DFT results

Y₄Ag₃AuTe₂ (Imm2) by MACE-MPA-0 (machine-learned potential) -> transverse speed of sound in a polycrystal 1.787 km/s, elastic Debye temperature 199.2 K
Mg₃Y₄Al (P4/mmm) by DFT (r2SCAN) -> density 3.560 g/cm³, mean distance to the nearest neighbour 3.238 Å, lattice constant a 3.742 Å, lattice constant c 15.17 Å, mean distance from the Y site to its first shell of neighbours 3.384 Å
β1-Cu3Al (Fm-3m), +1% biaxial strain in the (111) plane by hybrid DFT (HSE06) -> volume 12.7 Å³ per atom
LaFe₂Ga₂ (I4/mmm) by PBEsol+SOC -> net magnetic moment 0.71 μB per atom
Ti₃Ta₃C₄N₂ (P4mm) by DFT (LDA) -> density of states within about 0.4 eV of the Fermi level 0.360 states/eV per atom
AlBN2 (P-4m2), at 2.5 GPa by LAK -> volume 8.0 Å³ per atom
ZrAgGa₂ (P4/mmm) by BEEF-vdW (remark: doubtful) -> mean Fermi velocity 6.113 10⁵ m/s
Mg3HgO4 (Pmmm) by BLYP+D3 -> hole mass (harmonic mean over directions) 1.082 m_e